Crystal  Symmetry  Case  Functional  Remark  Result
Tl2ZnBr4  P21  -  LDA  -  m_h* (harmonic average over directions) 0.969 m₀
Al2YLuO6  Imm2, #44  -  AM05  -  m_h* (harmonic average over directions) 1.032 m₀
ordered MoS1.5Se0.5  P21/m, #11  -  GFN1-xTB (tight binding)  doubtful: it relaxed to a cell whose proportions differ from the given one's by over 8%  m_h* (harmonic average over directions) 1.085 m₀
ZrPbO2Br2  P4mm, #99  -  PBE+D3(BJ)  doubtful  m_h* (harmonic average over directions) 1.033 m₀
sodium sulphate-V  -  -  WC  doubtful  m_h* (harmonic average over directions) 4.073 m₀
ordered CsTlBr1.5Cl1.5  Fmm2, #42  -  r²SCAN  -  m_h* (harmonic average over directions) 0.530 m₀
ordered In0.75Ga0.25Se  Pm, #6  uniaxial strain ε = -1.2% along [100]  PBE+D3(BJ)  -  m_h* (harmonic average over directions) 0.134 m₀; strain energy E_s 0.787 meV per atom; uniaxial stress σ (positive in tension) -0.727 GPa
Ba2S3  I41md, #109  uniaxial strain ε = +3% along [001]  GLLB-SC  -  m_h* (harmonic average over directions) 1.472 m₀
nitratine (sodium nitrate)  R-3c, #167  (11-20) biaxial strain, ε = +0.75%  LDA  doubtful  m_h* (harmonic average over directions) 6.632 m₀
Sn5Ge3O8  Cm  at 1 GPa  LDA  -  m_h* (harmonic average over directions) 0.904 m₀
AuCl  -  sheet  PBE  -  m_h* (harmonic average over directions) 0.566 m₀; mean in-plane stiffness (2D Young's modulus) 6.18 N/m
TlGeBrI2  Cm, #8  -  r²SCAN  -  m_h* (harmonic average over directions) 0.169 m₀
ordered CuGa0.5Al0.5O2  P-3m1, #164  uniaxial strain ε = +2% along [0001]  PBEsol  doubtful  m_h* (harmonic average over directions) 4.292 m₀
ordered ZrS0.5Se1.5  -  two-dimensional crystal  PW91  -  m_h* (harmonic average over directions) 0.169 m₀
tantalum(V) nitride  Imm2, #44  -  PBEsol  -  m_h* (harmonic average over directions) 0.488 m₀
GeSi3O8  P2/m  -1% biaxial strain in the (001) plane  LDA  -  m_h* (harmonic average over directions) 1.296 m₀
YTeI  -  two-dimensional crystal, lattice fixed to that of BiTeI  PBEsol  -  m_h* (harmonic average over directions) 0.525 m₀
TiSiC2  P3m1, #156  external pressure of 6 GPa  LDA  doubtful  m_h* (harmonic average over directions) 1.458 m₀
ordered Al0.25In0.75Sb0.25P0.75  R3m, #160  -  PBEsol  -  m_h* (harmonic average over directions) 0.146 m₀
Hf4Sr2PbBaO12  I4/mmm, #139  (001) biaxial strain, ε = -0.5%  PBEsol  doubtful  m_h* (harmonic average over directions) 1.269 m₀
ordered Mg2Ge0.5Si0.5O4  P3m1, #156  uniaxial strain ε = +0.8% along [0001]  PBEsol  -  m_h* (harmonic average over directions) 3.663 m₀; strain energy E_s 0.589 meV per atom; uniaxial stress σ (positive in tension) 2.395 GPa
TiAlBaLaO6  F-43m, #216  -  r²SCAN  doubtful  m_h* (harmonic average over directions) 1.082 m₀
GeZr3O8  C222, #21  -  PBEsol  doubtful  m_h* (harmonic average over directions) 4.707 m₀
Pb2ZrHfO6  Pmm2  -  rSCAN  doubtful  m_h* (harmonic average over directions) 0.599 m₀
ordered Ga0.75Al0.25N  Pm, #6  sheared by +1.5% between the [010] and [001] axes  LDA  -  m_h* (harmonic average over directions) 0.577 m₀
ZnCd2SeTe2  Imm2, #44  biaxially strained by +3% in the (100) plane, cell otherwise fixed  LDA  doubtful: the gap is so narrow that the bands may be inverted  m_h* (harmonic average over directions) 0.073 m₀
In2Ca2O5  Ima2, #46  biaxially strained by +1% in the (001) plane, cell otherwise fixed  r²SCAN  doubtful  m_h* (harmonic average over directions) 0.911 m₀
Pb3HfSn2O9  Cmmm  -  PBEsol  doubtful  m_h* (harmonic average over directions) 1.724 m₀
tantala  Pmm2, #25  uniaxial strain ε = +1% along [001]  PBEsol  -  m_h* (harmonic average over directions) 1.874 m₀; strain energy E_s 1.178 meV per atom; uniaxial stress σ (positive in tension) 3.168 GPa
spinel cadmium indate  Fd-3m, #227  (001) biaxial strain, ε = +1.6%  AM05  doubtful  m_h* (harmonic average over directions) 3.056 m₀
ordered Sn0.5Ge0.5N  Ima2, #46  (010) biaxial strain, ε = +3%  PBEsol  -  m_h* (harmonic average over directions) 0.680 m₀
tungsten telluride  -  two-dimensional crystal  PBE+SOC  -  m_h* (harmonic average over directions) 0.290 m₀